First-principles data

H-elimination step cyclo[CH(CH2CH3)CH2CH2CH2CH2]* → cyclo[C(CH2CH3)CH2CH2CH2CH2]* + H* on an Rh(111) slab / harmonic transition-state theory on RPBE//rev-vdW-DF2 / log10 of the backward rate constant in s⁻¹ (300 °C, per site at unit coverages) 6.5 / log10 of the reaction probability per collision from the gas (300 °C) -18.5